DFT results

crystal	method	result
beryllium sulfide (110) [F4̄3m] on a Ca₃AsN(100) [Pnma] substrate	r2SCAN+rVV10 with HSE06 band edges	valence offset (film less substrate) -3.63 eV; conduction offset (film less substrate) -1.18 eV
gold(100) [Fm3̄m]/tin telluride (100) [Fm3̄m] junction	r2SCAN+rVV10	shortest distance across 2.73 Å; interface dipole 0.865 eV